First-principles data

AgCaAsO4(100) surface (I-4, No. 82), 5.6 Å film by vdW-DF2 => electron affinity 3.93 eV
Al2BaS4(100) surface (I422, No. 97), 3.8 Å film by BEEF-vdW => electron affinity 3.42 eV
Pb8S4Te3Se, 2D form by DFT (r2SCAN) (remark: doubtful) => electron affinity 2.86 eV
Mn2Rb3Br7(001) surface (I4/mmm, No. 139), 13.6 Å film by DFT (LDA) (remark: not the ground state) => electron affinity 3.38 eV
cubic ZnO2(110) surface, 8.6 Å film by mTASK => electron affinity 2.18 eV
Hf3TiSe8 (P2/m), sheet, 1 layer by r2SCAN+D3(BJ) => electron affinity 5.34 eV
In5P2As3 (I-4m2), (100) surface, 4.2 Å film by hybrid DFT (HSE06) => electron affinity 3.30 eV
AlIn4P4As(100) surface (I-4m2, No. 119), 4.1 Å film by optPBE-vdW => electron affinity 3.76 eV
Pt3SnS8 (P2/m, No. 10), 2D form, 3 layers by r2SCAN+D3(BJ) => electron affinity 4.86 eV
AuCuCs2Cl6(100) surface (I4/mmm, No. 139), 14.2 Å film by hybrid DFT (HSE06) => electron affinity 4.87 eV
Bi2S3(0001) surface (R-3c, No. 167), 12.4 Å film by DFT (PBEsol) => electron affinity 3.58 eV
CdNaRbO2(001) surface (C2/c, No. 15), 7.2 Å film by r2SCAN+D3(BJ)-ATM => electron affinity 2.12 eV
Pb3Sn2STe4 (R3m), (11-20) surface, 6.7 Å film by vdW-DF2 => electron affinity 4.36 eV
K4MgCdSn2 (P-6m2), (11-20) surface, 5.2 Å film by HSE12s => electron affinity 2.06 eV
TlAg2AsS4(010) surface (I222, No. 23), 13.6 Å film by DFT (r2SCAN) (remark: doubtful: the cells may differ in a second way, such as a distortion that only some of them made, so their differences needn't come from the stated change) => electron affinity 4.17 eV
AgOF (C2/m), (010) surface, 9.6 Å film by HISS (remark: doubtful: the cells may be in different spin or electronic states, so their differences needn't come from the stated change) => electron affinity 5.54 eV
Rb4SSe(101) surface (P4/mmm, No. 123), 9.0 Å film by r2SCAN+D3(BJ) => electron affinity 0.85 eV
CdAg2SiS2Se2(110) surface (Fmm2, No. 42), 14.1 Å film by DFT (r2SCAN) => electron affinity 5.06 eV
SrPSe3 (P21/c), (100) surface, 11.5 Å film by hybrid DFT (HSE06) => electron affinity 2.94 eV
ZrTiGe2O8 (Cmm2), (100) surface, 9.6 Å film by hybrid DFT (HSE06) => electron affinity 5.58 eV
HfNAt, 2D form by DFT (LDA) => electron affinity 4.29 eV
BiSrCsBr6(11-20) surface (P312, No. 149), 15.3 Å film by DFT (r2SCAN) => electron affinity 3.53 eV
Sc2CF2 (R-3m, No. 166), 2D form, 3 layers by vdW-DF2 => electron affinity 4.23 eV
AuAlS2 (C2/c), (001) surface, 11.7 Å film by r2SCAN+SOC => electron affinity 3.86 eV